First-principles data

Formula & Symmetry & System & Functional & V_O formation energy (RPA-corrected) [eV] \\
\hline
InMoO4 & Cmmm & neutral O vacancy & r2SCAN with the RPA's correction & 4.52 \\
SnPtO$_{4}$ & I4$_{1}$md & neutral oxygen monovacancy & r2SCAN with the RPA's correction & 3.63 \\
Pb$_{2}$MgB$_{2}$O$_{6}$ & C2/m & neutral oxygen monovacancy & r2SCAN with the RPA's correction & 5.61 \\
RuNbO4 & I41md & neutral O vacancy & r2SCAN with the RPA's correction & 4.33 \\
HgNaAsO$_{4}$ & Cmcm & neutral oxygen monovacancy & r2SCAN with the RPA's correction & 2.54 \\
zircon-type VScO$_{4}$ & - & neutral oxygen monovacancy & r2SCAN with the RPA's correction & 5.18 \\
HfCa$_{6}$O$_{8}$ & Fm-3m & neutral oxygen monovacancy & r2SCAN with the RPA's correction & 7.30 \\
MnZnO$_{3}$ & R-3 & neutral oxygen monovacancy & r2SCAN with the RPA's correction & 3.43 \\